{"compound": "CoBr2 (cobalt dibromide)", "system": "2D slab", "method": "DFT (LDA)", "work function [eV]": 5.69}
{"compound": "InAsS4", "system": "sheet, +1% biaxial strain in its plane", "method": "PBE+D3", "work function [eV]": 6.21}